When a-In-Ga-Zn-O (In:Ga:Zn = 5:1:6) containing an H_i defect (model 3 (162 atoms/cell)) is calculated with HSE06 + transition-state theory with r2SCAN prefactors (remark: a learned potential made the glass; the activation energy is too high, to judge by measurements), the base-10 logarithm of the diffusivity prefactor D0 in cm²/s in the +1 charge state, 100–400 °C is -1.0.